DFT results

Task: estimate the HSE06-D3(BJ)//r2SCAN+rVV10 result for MoO2Cl2 adsorbed on a full inhibitor layer of butanethiol (bound by BuSH + OH* → C4H9S* + H2O; 3.8 per nm²), less one molecule per cell, on HfO2(-111) (monoclinic, hydroxylated, terminal OH 2.3/nm², bridging OH 2.3/nm²) (1.31 nm² of surface per supercell) (remark: not checked against measurements).
Answer: adsorption energy of the intact molecule, negative when bound -2.21 eV